First-principles data

low-density a-InGaZnO$_4$ (ρ = 4.75 g/cm³), O atom (bonded to 3 In and 1 Zn; 3.19 Å from the defect) at interstitial H (charge -1; as a hydroxyl; nearest metals In at 2.7 Å, In at 2.8 Å, In at 2.8 Å, Ga at 2.8 Å and Ga at 2.9 Å) by r²SCAN (remark: not checked against measurements; a learned potential made the glass; it may ionize in a larger cell; metals trap two of the electrons, and in HSE06 such forms are almost never as stable as charge +1; includes a lasting rearrangement of the glass; without the cell's charged background, about 0.2 eV higher per unit of positive charge; with the core hole its sign may differ) => initial-state ΔBE(O 1s) vs. the O mean in the defect-free film 0.29 eV, initial-state O 1s core-level binding energy shift relative to the same atom in the defect-free structure 0.18 eV
amorphous HfO$_2$ with an initial OH coverage of 6.7 nm⁻², after substitution of 0.8 OH/nm² by Cl, 1.20 nm² cell by r²SCAN+rVV10 (remark: one patch of a glass that a learned potential made) => initial-state mean Bader charge of the surface hafnium atoms that go on to bond 1 added Cl 2.74 e, mean Bader charge of surface Hf bonded to 1 added Cl, after modification 2.70 e, avg. Hf-O back bond length, surface before modification, intact bonds, surface Hf with 1 added Cl 2.186 Å, average length of the unbroken Hf–O back bonds after surface modification, for surface Hf atoms with 1 added Cl attached 2.162 Å
wurtzite GaN (P63mc), interstitial Ni, charge +2, spin 1, about C3v symmetry, nucleus: Ni with 6 N at 2.08 to 2.33 Å and 6 Ga at 2.29 to 2.63 Å, part of the defect and with the most spin by PBEsol on HSE06 geometries => spin density integrated over the atom's Voronoi cell 1.250 electrons
the gas-phase reaction AlMe2Br → AlMe2 + Br by ωB97M-V//PBE0-D3(BJ) (remark: not checked against measurements) => reaction enthalpy for bond cleavage at 298 K 443.9 kJ mol⁻¹, Δ$_r$G (298 K, 1 bar) 407 kJ mol⁻¹, Δ$_r$G (500 K, 1 bar) 381 kJ mol⁻¹, Δ$_r$G (700 K, 1 bar) 355 kJ mol⁻¹
the reaction AlH(CH3)2* + TiI4* → AlH(CH3)2I* + TiI3* on Al-terminated Al3Ti(110) by harmonic transition-state theory on RPBE//rev-vdW-DF2 (remark: a bond is so stretched that an adsorbate may be little more than its pieces) => log10 of the reverse rate constant in s⁻¹ at 300 °C, per site at unit coverages 8.8
MoSi$_2$ (C11b), (201)[010] symmetric tilt grain boundary by r²SCAN (remark: not checked against measurements) => ideal work of separation 3.39 J/m²
gaseous InH2 by PBE0-D3(BJ) => coordination bond length In-H, central atom to ligand 1.758 Å, central In atomic charge from intrinsic atomic orbitals 0.35 e, Bader charge of the central In atom 0.72 e
Sn solute at the Σ13 (510)/[001] symmetrical tilt grain boundary of bcc Mo, most stable site, one solute atom per 0.76 nm² by r²SCAN => d$_{min}$(Sn-Mo) at the Sn solute 2.98 Å, net atomic charge of the Sn solute (Bader) -0.19 e, V$_{Voronoi}$ of the Sn solute 20.1 Å^3
CoSi2 (Fm-3m), fluorite-type structure, under a constant hydrostatic pressure of 4 GPa, in tension along [111], other stresses relaxed, stress and strain counted from the hydrostatic state by r²SCAN (remark: the structure may change to another form before the highest stress) => volume change at 22.5% tensile strain 9.9 %
Cu in place of one Al atom 4.3 Å below the Al/Rh-terminated RhAl(110) surface by rev-vdW-DF2 => height h of Cu above the top atoms of the bare surface -4.33 Å, Cu offset from the lattice site 0.02 Å, distance from the copper atom to its nearest rhodium neighbor 2.59 Å, distance from the copper atom to its nearest aluminum neighbor 2.94 Å, Cu Bader charge 0.10 e, largest host-lattice atomic displacement u$_{max}$ 0.05 Å
beta-Si3N4 (P63/m), interstitial Si, net spin 1 μB at charge -3 and 0 μB at charge -4, in a metastable form at charge -3 by HISS (remark: an unsure charge correction; such values missed their lab check) => vertical electron photoionization energy of the defect in charge state -4 2.13 eV, vertical emission energy for radiative capture of a hole by the defect in charge state -4 4.49 eV
Si(CH$_3$)$_3$(ads) → Si(CH$_3$)$_2$(ads) + CH$_3$(ads) on Al-terminated theta-CuAl$_2$(001) by harmonic transition-state theory on r²SCAN+rVV10//rev-vdW-DF2 (remark: the same calculation in rev-vdW-DF2 missed its lab check on barriers) => log10 k$_{fwd}$ (s⁻¹) at 200 °C 2.5, log10 k$_{fwd}$ (s⁻¹) at 300 °C 4.2, log10 k$_{fwd}$ (s⁻¹) at 400 °C 5.5, log10 of the reverse rate constant in s⁻¹ at 300 °C, per site at unit coverages 2.2
bromine-terminated silicon (111) with one Si-Br bond per top-layer atom, etch step (*Si)3SiBr + H2O(g) → (*Si)2SiBr(OH) + *SiH (H2O breaking the Si-Si back bond), 1.15 nm² cell by HSE06-D3(BJ)//r²SCAN+rVV10 with a CCSD(T) cluster correction (remark: not checked against measurements) => energy change on adsorption of the intact reactant (negative if bound) -0.06 eV, reaction energy ΔE$_r$ (product relative to isolated reactants) 0.83 eV
amorphous SiO2 with 4.1 OH per nm², reaction O-[C4H12NSi]* + Hf(MeCp)2Me(OMe) → O-Hf(MeCp)2(OMe)* + [C4H12NSi]Me (Hf(MeCp)2Me(OMe) = methoxo(methyl)bis(methylcyclopentadienyl)hafnium) at a full inhibitor layer of bis(dimethylamino)dimethylsilane (bound by SiMe2(NMe2)2 + H* → SiC4H12N* + C2H7N; 2.1 per nm²), 1.45 nm² cell by r²SCAN+rVV10 (remark: an unconfirmed saddle; one patch of a glass that a learned potential made; the slab has a lower form) => net Bader charge of the reacting O atom at the TS -1.68 e, net Bader charge of the reacting Si atom at the TS 3.01 e, net Bader charge of the reacting Hf atom at the TS 2.28 e, net Bader charge of the reacting C atom at the TS -0.67 e
polar orthorhombic (Pca21) ZrO2 with Y on 6.25% of the cation sites, Ti on 3.12% of the cation sites and compensating vacancies on 1.56% of the O sites, stress-free, one quasi-random Zr29Y2TiO63 cell, lowest unconstrained path found for polarization reversal in 32 formula units by r²SCAN+rVV10 => average volume per cation in the transition-state structure 34.20 Å^3, calculated band gap (at the transition state) 3.4 eV
wurtzite-structure (B4) CoO(0001) with 5.7 bridging OH per nm², standing in for the native oxide of cobalt, MoCl5 adsorbed on a full inhibitor layer of butanethiol (bound by BuSH + OH* → C4H9S* + H2O; 5.7 per nm²), less one molecule per cell,, 1.40 nm² cell, gas at 10 Pa by transition-state theory on optB88-vdW//r²SCAN+rVV10 (remark: not checked against measurements; it binds more strongly between the inhibitors; its electronic state is in doubt; rates may be too high at low temperature; the adsorbed precursor has a lower state, perhaps behind a barrier; the adsorbed precursor is ionized, so this holds only at about one per cell; this method nearly closes the oxide's gap; with estimated vibrations) => log10(equilibrium coverage) of the molecularly adsorbed species at 400 °C, as a fraction of sites and with reactions neglected -4.2
the reaction Mo(CO)4* → Mo(CO)3* + CO* on Mo/N-terminated β-Mo2N(001) by harmonic transition-state theory on r²SCAN+rVV10//rev-vdW-DF2 (remark: the same calculation in rev-vdW-DF2 missed its lab check on barriers; the saddle has no imaginary mode on a rigid slab) => log10 of the reverse rate constant in s⁻¹ at 300 °C, per site at unit coverages 7.6
clean Nb(110) surface, etch step HF(g) → F (on 3 Nb) + H (on 3 Nb) (HF breaking its H-F bond), 1.23 nm² cell by r²SCAN+rVV10 (remark: not checked against measurements; no saddle was found; the barrier from the intact adsorbed state is unknown) => barrier height measured from the initial state of the reaction path 0.00 eV
ordered Sc$_{0.125}$Al$_{0.875}$N (Cm), Ge$_{\mathrm{Sc}}$, an ordered alloy by DD-RSH-CAM (remark: this charge state isn't settled) => Ge–N nearest-neighbour bond length for charge +1 1.86 Å, displacement of Ge from the lattice site in charge state +1 0.05 Å, Ge–N nearest-neighbour bond length for charge -1 1.96 Å, displacement of Ge from the lattice site in charge state -1 0.06 Å
single Cu-for-Ru substitution in the uppermost atomic plane of Ru(10$\bar{1}$0) by BEEF-vdW on rescaled rev-vdW-DF2 geometries (remark: the same calculation in rev-vdW-DF2 missed its lab check on pure metals) => Cu_Ru defect formation energy with chemical potentials from solid Cu and solid Ru -0.23 eV, segregation energy E$_{seg}$ with respect to the same type of site at a depth of 4.6 Å (negative if this site is favoured) -1.05 eV
pseudomorphic Al0.25Ga0.75As on GaAs(001), mean line of the regular As atoms inside the Al0.25Ga0.75As in a stack by r²SCAN ΔSCF on HSE06 geometries (remark: one small model of the interface; the alloy is an ordered stand-in; includes this model's interface dipole) => As 3d ΔBE, solid (vs. GaAs VBM) minus AsH$_3$ gas (vs. vacuum level) -8.31 eV
isolated neutral C–Te diatomic system, lowest electronic state found, head-on collision, by centre-of-mass energy by scalar-relativistic ωB97M-V (remark: not checked against measurements) => minimum approach distance at an energy of 1 eV 1.468 Å, minimum approach distance at an energy of 3 eV 1.422 Å, minimum approach distance at an energy of 10 eV 1.310 Å, minimum approach distance at an energy of 30 eV 1.140 Å, minimum approach distance at an energy of 100 eV 0.885 Å, minimum approach distance at an energy of 300 eV 0.649 Å
Al(N(CH$_3$)$_2$)I2* → AlI$_2$* + N(CH$_3$)$_2$* on the Al-terminated γ-TiAl(110) surface by harmonic transition-state theory on r²SCAN+rVV10//rev-vdW-DF2 (remark: the same calculation in rev-vdW-DF2 missed its lab check on barriers; the slab's lower magnetic state isn't used) => log10 k$_{fwd}$ (s⁻¹) at 200 °C 4.5, log10 k$_{fwd}$ (s⁻¹) at 300 °C 6.1, log10 k$_{fwd}$ (s⁻¹) at 400 °C 7.2, log10 of the reverse rate constant in s⁻¹ at 300 °C, per site at unit coverages 8.0, log10 of the probability of reaction per surface impingement from the gas at 300 °C 0.0
C in place of one Ni atom 4.4 Å below the Ni-terminated δ-Ni2Si(100) surface, axes b < a < c, C relaxes off the site by r²SCAN+rVV10 on rescaled rev-vdW-DF2 geometries (remark: the same calculation in rev-vdW-DF2 missed its lab check on pure metals; the clean slab may be magnetic) => substitution energy with C referenced to gas-phase CH$_4$ minus 2 H$_2$ and Ni to ferromagnetic bulk Ni 5.09 eV